Computed values

amorphous HfO2 with 6.7 F per nm², surface Hf atom (bonded to 6 O, and to F of the adsorbate; 3.8 Å below the adsorbate-free surface's top heavy atom; one of 2 alike) beside reacted NF3 (split into NO (with O from the slab, with no bond to the surface) and 3 × F (on Hf)), coverage 0.84 per nm² by r2SCAN ΔSCF on r2SCAN+rVV10 geometries (remark: its lab check passed, but had no case like this; one small patch, and a learned potential made the glass; the surface is metastable, as it has a lower form; other products may be lower; less sure for a transition metal in a compound) => ΔEB(Hf 4f7/2) relative to the substrate line 0.59 eV, initial-state component of the Hf 4f7/2 binding energy shift with respect to the substrate line 0.52 eV, Hf 4f7/2 XPS shift due to final-state effects, measured from the substrate's own peak 0.07 eV